First-principles data

r2SCAN+rVV10 run on monoclinic KGeBr3 (P21/m) finished: band centre from the valence band top (filled shells, Br 4p) = -1.82 eV